First-principles data

RuAl2 (I4/mmm), (100) plane strained biaxially by +0.75% / SCAN / total energy per atom referenced to zero strain: 1.342 meV/atom / average in-plane stress (tensile positive): 2.662 GPa